formula  system  functional  remark  Mo-F bond length (min) [Å]  maximum Mo–F bond length [Å]  interatomic distance of the Mo-O bond (adsorbate to substrate) [Å]  height above the topmost non-hydrogen atom of the adsorbate-free surface [Å]
clean wz-ZnO(10-10) surface  Mo atom (bonded to 6 F, and to O of the surface) of intact adsorbed MoF6, at a coverage of 0.75/nm²  r2SCAN+rVV10  at best metastable, as a reacted form is lower; a bond of the surface opens  1.83  2.06  1.80  1.8